{"formula": "Sn2SeSO10", "sg": "#5", "xc": "r2SCAN0", "remark": "doubtful: it includes the strain energy of another functional's geometry", "SnSO5–SnSeO5 mixing energy (C2/c endmembers as reference) [meV atom⁻¹]": 6.232}